Calculated properties

compound & space group & functional & result \\
\hline
orthorhombic La-Pd-Sn compound LaPdSn3 & #31 & r2SCAN & states at the Fermi level per eV per atom of its element (La 5d) 0.27; states at the Fermi level per eV per atom of its element (La 4f) 0.091; states at the Fermi level per eV per atom of its element (Pd 4d) 0.091; states at the Fermi level per eV per atom of its element (Sn 5s) 0.034; states at the Fermi level per eV per atom of its element (Sn 5p) 0.21 \\
monoclinic Sr-Rh-Cu compound Sr3RhCu & #11 & r2SCAN & states at the Fermi level per eV per atom of its element (Sr 4d) 0.34; states at the Fermi level per eV per atom of its element (Rh 4d) 0.25; states at the Fermi level per eV per atom of its element (Cu 3d) 0.048 \\
Ca5Mg3 & P4/mmm & r2SCAN & states at the Fermi level per eV per atom of its element (Ca 3d) 0.88 \\
hexagonal Sr-Ir-Ga compound SrIr4Ga6 & #187 & r2SCAN & states at the Fermi level per eV per atom of its element (Sr 4d) 0.23; states at the Fermi level per eV per atom of its element (Ir 5d) 0.34; states at the Fermi level per eV per atom of its element (Ga 4s) 0.029; states at the Fermi level per eV per atom of its element (Ga 4p) 0.23 \\
monoclinic C18H8N5S2 & #11 & r2SCAN+rVV10 & states at the Fermi level per eV per atom of its element (C 2p) 0.094; states at the Fermi level per eV per atom of its element (H 1s) 0.001; states at the Fermi level per eV per atom of its element (N 2p) 0.24; states at the Fermi level per eV per atom of its element (S 3p) 0.42 \\
hexagonal Zr-Ni-Ir-Zn compound Zr3NiIr2Zn3 & #189 & r2SCAN & states at the Fermi level per eV per atom of its element (Zr 4d) 0.99; states at the Fermi level per eV per atom of its element (Ni 3d) 0.44; states at the Fermi level per eV per atom of its element (Ir 5d) 0.36; states at the Fermi level per eV per atom of its element (Zn 3d) 0.013 \\
YAg2Al2 & I4/mmm & r2SCAN & states at the Fermi level per eV per atom of its element (Y 4d) 0.87; states at the Fermi level per eV per atom of its element (Ag 4d) 0.066; states at the Fermi level per eV per atom of its element (Al 3p) 0.41 \\
monoclinic magnesium aluminum oxide (Mg5Al7O16) & #10 & r2SCAN & states at the Fermi level per eV per atom of its element (Al 3p) 0.004; states at the Fermi level per eV per atom of its element (O 2p) 0.38 \\
tetragonal lanthanum nickel tin antimonide (La2Ni4SnSb3) & #115 & r2SCAN & states at the Fermi level per eV per atom of its element (Sb 5p) 0.32 \\
orthorhombic lithium copper oxide (LiCu2O3) & #59 & r2SCAN & states at the Fermi level per eV per atom of its element (Cu 3d) 0.42; states at the Fermi level per eV per atom of its element (O 2p) 0.25 \\
monoclinic Mg-Pt-Cu compound Mg8Pt2Cu & #12 & r2SCAN & states at the Fermi level per eV per atom of its element (Pt 5d) 0.13; states at the Fermi level per eV per atom of its element (Cu 3d) 0.049 \\
Cs3RbCa2F9 & P-3m1 & r2SCAN & states at the Fermi level per eV per atom of its element (Ca 3d) 0.020; states at the Fermi level per eV per atom of its element (F 2p) 1.51 \\